Crystal, Case, Functional, Remark, E(solute at its most stable site on either fracture surface) − E(solute on a substitutional site in bulk W) [eV]
P segregated at the Σ9 (114)[1-10] symmetric tilt grain boundary in bcc W, 1 solute atom per 0.85 nm², r2SCAN meta-GGA, not checked against measurements, -4.49